Simulation summary

A Zn atom (neighbours O at 1.88, 1.93 and 1.94 Å; nearest metal Zn at 3.01 Å; 2.13 Å from the defect) at an O vacancy (charge +2; the missing O was bonded to 4 Zn; nearest metals Zn at 1.8 Å, Zn at 1.9 Å, Zn at 2.0 Å, Zn at 2.1 Å and Zn at 3.0 Å) in amorphous In-Zn oxide (In:Zn = 1:3) was studied in r2SCAN ΔSCF (remark: not checked against measurements; a learned potential made the glass; without the cell's charged background, about 0.2 eV higher per unit of positive charge), where its zinc 2p core-level binding energy minus its mean value in the film without defects equals 0.86 eV.

A Zn atom (with a share of the trapped electrons; neighbours O at 1.98, 1.99 and 2.14 Å; nearest metal Ga at 2.44 Å; 3.31 Å from the defect) at interstitial H (charge -1; as a hydroxyl; nearest metals Ga at 2.4 Å, Zn at 2.7 Å, Ga at 2.7 Å, Ga at 3.0 Å and Zn at 3.1 Å) in amorphous Ga-Zn-O with Ga:Zn = 2:1 was studied in HSE06 ΔSCF on r2SCAN geometries (remark: not checked against measurements; a learned potential made the glass; metals trap two of the electrons; without the cell's charged background, about 0.2 eV higher per unit of positive charge), where its zinc 2p core-level binding energy minus its mean value in the film without defects equals -0.21 eV.